Calculated properties

DFT (r2SCAN) run on NbB2 (space group P6/mmm), K migration by the vacancy mechanism, on Nb's site, paired with a vacancy of Nb finished: q_Bader(K) at the transition state = 0.50 e, K magnetic moment at the saddle point = 0 Bohr magnetons, relaxation volume ΔV_rel at the transition state = 10.2 Å^3, nearest potassium-boron distance at the transition state = 2.49 angstrom, nearest potassium-niobium distance at the transition state = 3.07 angstrom
a mean-field microkinetic model on RPBE//rev-vdW-DF2 (worse than guessing on published processes) run on thermal atomic layer deposition of Ti5Si3 from Ti(C6H6)2, followed by Si2Cl6 and then H2, on the mixed Si/Ti-terminated Ti5Si3(0001) surface, doses: 10 Pa for 2 s then 100 Pa for 10 s then 100 Pa for 10 s, with 5 s purges (remark: this model missed its lab check; growth from the precursor alone may be false; the model has no sink for the precursor's carbon, so any that stays limits growth; some by-products' volatility is assumed; saturation is unsure, as dense layers rebuild the surface; self-limited growth, off the film's composition; growth that counts as self-limited may still rise with the dose) finished: net Si growth per cycle at 200 °C = 0.00 atoms/nm², net Ti growth per cycle at 200 °C = 2.7 atoms/nm²
hybrid DFT (HSE06) run on sphalerite ZnSe, point defect Rh_Zn finished: shortest Rh–Se bond length, q = +1 = 2.41 angstrom, Rh displacement from the ideal lattice site, charge state +1 = 0.03 angstrom, shortest Rh–Se bond length, q = 0 = 2.49 angstrom, Rh displacement from the ideal lattice site, charge state 0 = 0.04 angstrom, shortest Rh–Se bond length, q = -1 = 2.45 angstrom, Rh displacement from the ideal lattice site, charge state -1 = 0.29 angstrom
rev-vdW-DF2 run on cleavage of AlI2* into AlI* + I* on a D0₂₃ ZrAl3(110) slab terminated by Al (remark: this method puts whole depositions too far uphill) finished: ΔE_rxn (species adsorbed separately) = 0.06 eV
RPBE-D3//r2SCAN+rVV10 run on CF4 on a fluorinated rutile SnO2(110) slab with 4.7 terminal and 4.7 bridging F per square nanometre, adsorbed without dissociation, 0.78/nm² (remark: not checked against measurements; depends on the slab's thickness) finished: electronic adsorption energy ΔE_ads, exothermic negative = -0.10 eV
LAK on r2SCAN geometries run on amorphous Ga2O3, O atom (bonded to 3 Ga; 2.92 Å from the defect) at an O vacancy with one H 2.9 Å away (charge -1; as H on metal; the missing O was bonded to 3 Ga; the metals nearest to the vacant site are Ga at 1.3 Å, Ga at 1.6 Å, Ga at 2.6 Å, Ga at 3.5 Å and Ga at 3.5 Å) (remark: such values missed their lab check; a learned potential made the glass; metals trap two of the electrons) finished: NQCC C_Q for ¹⁷O = 6.19 MHz
hybrid DFT (HSE06) run on C on N's site beside a vacancy of N in free-standing monolayer h-BN (remark: a lower bound, as the guest's own compounds aren't counted; not checked against measurements) finished: E_form (neutral), B-rich, C from graphite = 4.75 eV, E_form (neutral), N-rich, C from graphite = 10.09 eV
RPBE+D4 run on Cl atom replacing Ni at the coincident-lattice interface between orthorhombic Pnma NiSi(010) and two graphene layers, solute density one per 1.13 nm², 4:21 coincidence cell, 12.6° rotation, graphene strained by 2.4% and 1% (remark: the same calculation in r2SCAN missed its lab check; an idealized interface, with no sites tried inside the graphene; its dispersion energy is unsure; its electronic state is unsure) finished: free-surface minus interface segregation energy per solute atom (Rice-Wang, negative = embrittling), with the solute on the NiSi fracture surface = -1.17 eV
ωB97M-V/C-PCM//B3LYP-D4 run on wet-etch step in which aqueous OH⁻ breaks the Si-O bond of the SiO2 cluster model Si(OSiH3)2F-OSiH3, 1 M etchant, 3 more waters treated explicitly, associative channel (remark: this method missed its lab check; the change with temperature is unreliable) finished: log10 of the reaction rate per bond in 1/s from the Eyring equation at 80 °C with 1 M etchant = 5.7
LAK on r2SCAN geometries run on non-crystalline Ga-Zn oxide of metal composition Ga:Zn = 1:1, O atom (bonded to 2 Ga and 1 Zn; 2.96 Å from the defect) at an O vacancy with one H 2.4 Å away (charge -1; as H on metal; the missing O was bonded to 1 Ga and 2 Zn; the metals nearest to the vacant site are Ga at 1.4 Å, Zn at 1.6 Å, Zn at 1.7 Å, Ga at 3.3 Å and Ga at 3.4 Å) (remark: such values missed their lab check; a learned potential made the glass; metals trap two of the electrons) finished: NQCC C_Q for ¹⁷O = 5.25 MHz
detailed balance with unit sticking on optB88-vdW//rev-vdW-DF2 run on SiHCl3 adsorbed on Rh(100) (remark: the same calculation in rev-vdW-DF2 missed its lab check on binding energies; some starts fell apart, so it may be short-lived) finished: log10 of the desorption rate constant in s⁻¹ at 200 °C = 9.1, log10 of the desorption rate constant in s⁻¹ at 300 °C = 10.2, log10 of the desorption rate constant in s⁻¹ at 400 °C = 10.9
DD-PBE0 on HSE06 geometries run on α-Al2O3 (space group R-3c), point defect Rh_Al, charge +1, spin 1/2, about C1 symmetry, nucleus: O with 3 Al at 1.86 to 2.01 Å and 1 Rh at 1.95 Å, 1.95 Å from the atom with the most spin finished: ¹⁷O isotropic hyperfine coupling constant = -7.05 MHz, ¹⁷O dipolar hyperfine coupling T (A∥ = a_iso + 2T) = -10.3 MHz, ¹⁷O nuclear quadrupole coupling e²Qq/h = -5.05 MHz, atomic spin population (Voronoi partitioning) = 0.049 electrons
HSE06 on r2SCAN geometries run on a-InGaZnO4 (cooling rate 270 K/ps), O atom (neighbours Ga at 1.84 Å (which has 4 O), Zn at 1.97 Å (4 O), In at 2.08 Å (3 O); 2.93 Å from the defect) at an O vacancy with one H 3.5 Å away (charge -1; as H on metal; the missing O was bonded to 1 In and 3 Zn; the metals nearest to the vacant site are In at 1.6 Å, In at 1.8 Å, Zn at 2.0 Å, Zn at 3.6 Å and In at 3.9 Å) (remark: such values missed their lab check; a learned potential made the glass; metals trap two of the electrons, and in HSE06 such forms are almost never as stable as charge +1; includes a lasting rearrangement of the glass) finished: NQCC C_Q for ¹⁷O = 5.24 MHz, quadrupolar asymmetry = 0.52
r2SCAN ΔSCF run on amorphous multicomponent oxide with In, Ga and Zn cations in a mole ratio of 1:1:4, metal with a share of the trapped electrons at interstitial H (charge -1; with two electrons trapped on metals) (remark: not checked against measurements; a learned potential made the glass; most sites may ionize in a larger cell; most sites include a lasting rearrangement of the glass; most sites are probably less stable than at charge +1) finished: dispersion (1 s.d.) of zinc 2p core-level shifts among the 15 such sites occupied by zinc = 0.24 eV
G0W0@ωB97X-D3(BJ)//ωB97X-D3(BJ) run on gaseous SnCl4(PMe3), name: tetrachloro(trimethylphosphine)tin finished: electron binding energy of occupied level 1, numbered downward from the highest with degenerate levels taken together = 10.0 eV
r2SCAN on r2SCAN+rVV10 geometries run on low-density a-SiO2, reaction Si-O + NH3 → Si-NH2 + H-O of one molecule with one Si-O bond, at a typical Si–O–Si linkage of 146°, breaking bond 1.61 Å, target Si bonded to 4 O, leaving O to 2 Si (remark: the same calculation in r2SCAN+rVV10 missed its lab check on reaction energies; the glass is a bond-switching model) finished: net reaction energy E_rxn (reference: molecule in vacuum and empty glass matrix, negative values favorable) = 1.18 eV